DFT results

Within revPBE0, C₅H₅N₃O [P1̄] (at 8 GPa) is found to have a computed energy gap of 3.91 eV. rutile SnO2 [P42/mnm] (+3% biaxial strain in the (100) plane, other dimensions held) was studied in B3LYP, where its computed energy gap equals 2.42 eV. In the lab, unstrained SnO2 (P42/mnm) shows a band gap of 3.6 eV (bulk). ordered Sn₀.₇₅Si₀.₂₅ [I4̄2d] was studied in rMS-RPBEl, where its computed energy gap equals 0.00 eV. Within GGA-PBEsol, AgZn5 [P4/mmm] is found to have a computed energy gap of 0.00 eV. the cesium potassium manganese selenide CsK₂MnSe₄ [I4̄2m] (spins up-up-down) was studied in HSE, where its computed energy gap equals 1.46 eV. Within r2SCAN0, the potassium niobium oxide KNbO₃ [P4mm] (+5.4% shear strain between [110] and [001]) is found to have a computed energy gap of 4.46 eV. ordered ZnS₀.₂₅Te₀.₇₅ [R3m] was studied in r²SCAN, where its computed energy gap equals 0.92 eV. Within r²SCAN, the calcium lanthanum indium silicide Ca₂LaInSi [I4mm] (-0.5% biaxial strain in the (001) plane) is found to have a computed energy gap of 0.00 eV. Within HSE03, the lead tin sulfide Pb₃SnS₄ [C2/c] is found to have a computed energy gap of 0.40 eV. Within GW (G₀W₀@HSE06), ilmenite-type LiNbO3 [R-3] (+2.25% uniaxial strain along [1-100], other dimensions held) is found to have a computed energy gap of 6.31 eV. Measurements on unstrained LiNbO3 (R3c) find an optical gap of 3.72 eV (single crystal, nominally pure, congruent composition (Li-deficient), optical transmission edge). the scandium palladium silicide Sc₂PdSi₂ [C2/m] (+2.4% uniaxial strain along [001], other dimensions held) was studied in r²SCAN, where its computed energy gap equals 0.00 eV. Within HSE, the Nb-W-Mo compound NbW₅Mo [Fmm2] (+1% biaxial strain in the (010) plane) is found to have a computed energy gap of 0.00 eV. ordered In₀.₄Ga₀.₆P [Cm] (+1.2% uniaxial strain along [010]) was studied in HSE, where its computed energy gap equals 2.01 eV. As measured, In0.4Ga0.6P (alloy, F-43m) has a band gap of 1.85 eV (approximate, 30-35 nm film made by In ion implantation into GaP(111) and annealing). Within HSE, the calcium manganese phosphide CaMn₂P₂ [I4/mmm] (-0.5% biaxial strain in the (001) plane) is found to have a computed energy gap of 0.00 eV. ordered Hg₀.₅Zn₀.₅Se₀.₅Te₀.₅ [Pmm2] was studied in HSE, where its computed energy gap equals 0.68 eV. ordered Cs₂AgP₀.₅As₀.₅ [Amm2] (+0.8% biaxial strain in the (100) plane) was studied in GGA-PBEsol, where its computed energy gap equals 0.92 eV. Within GGA-PBEsol, the cerium platinum silicide CePtSi [P6₃/mmc] is found to have a computed energy gap of 0.00 eV. Measurements on CePtSi (I41md) find a band gap of 0 eV (a metal, no gap). Within HISS, α-MoB₂ [P6/mmm] (-1% uniaxial strain along [1-100]) is found to have a computed energy gap of 0.00 eV. Experiment gives unstrained MoB2 (hexagonal, P6/mmm) a band gap of 0 eV (metallic, no gap). gamma-MnS [P6₃mc] (at 1.5 GPa) was studied in PBEsol+DMFT (remark: not the ground state), where its computed energy gap equals 1.23 eV. the strontium gallium tantalum selenide SrGaTaSe₅ [C2/c] was studied in r²SCAN (remark: doubtful: the gap is so narrow that the bands may be crossed or inverted), where its computed energy gap equals 0.06 eV. Within BEEF-vdW, ordered PbGe₀.₅Si₀.₅ [R3m] (on the lattice of Sn2GeSi) is found to have a computed energy gap of 0.00 eV. the zinc telluride ZnTe [P6₄22] (-3% biaxial strain in the (10-10) plane) was studied in r2SCANh, where its computed energy gap equals 1.37 eV. As measured, unstrained ZnTe (cubic, F-43m) has a band gap of 2.25 eV (300 K). ordered KTa₀.₅Nb₀.₅O₃ [Cm] was studied in r2SCAN+D3(BJ)-ATM, where its computed energy gap equals 2.61 eV. In the lab, KTa0.5Nb0.5O3 (alloy) shows a band gap of 3.6 eV. Within r²SCAN, the Ag-Cu compound AgCu₅ [R32] is found to have a computed energy gap of 0.00 eV. the Pt-In compound Pt₂In [P6₃/mmc] (+1% biaxial strain in the (0001) plane) was studied in HSE, where its computed energy gap equals 0.00 eV. the tin bromide SnBr₃ [R3̄] was studied in PBEsol+D3, where its computed energy gap equals 1.82 eV. Within HSE, PbMg7S6Se2 [P3m1] (on the lattice of CdMg7S6Se2) is found to have a computed energy gap of 2.29 eV. Within HISS, C14 Laves phase TiCr₂ (-3% biaxial strain in the (0001) plane) is found to have a computed energy gap of 0.00 eV. Within BLYP, the Sc-Ag-Mg-Al compound Sc₄Ag₂MgAl [R3̄m] is found to have a computed energy gap of 0.00 eV. C12H12N2Se2 [P-1] was studied in PBEsol+D3(BJ), where its computed energy gap equals 1.98 eV. Within HSE, Mg₃BN₃ [P4/mmm] (+1.5% biaxial strain in the (100) plane) is found to have a computed energy gap of 1.31 eV. the Fe-Mn-Ni compound Fe₂MnNi [Fm3̄m] (on the lattice of Fe2MnPt) was studied in WC, where its computed energy gap equals 0.00 eV.